Calculations on monoclinic BaCa2O5Sr2 [C2/m] with vdW-DF-cx yield an energy of mixing from BaSr4O5 and BaCa4O5 in the C2/m structure of 14.07 meV/atom.